HSEsol predicts that Nb3Ti in P4/nmm has an electronic density of states near the Fermi level (within about 0.2 eV) of 1.218 states/eV per atom.